Crystal	Space group	Case	Functional	Product of resistivity and electron mean free path in the ab plane [10⁻¹⁶ Ω m²]	ρ0λ along c [10⁻¹⁶ Ω m²]
tetragonal TiCu	P4/nmm	in the TiAu lattice	DFT-PBEsol	11.29	19.18
B1 LaSe	-	(001) biaxial strain, ε = +1.5%	DFT-r2SCAN	12.42	11.40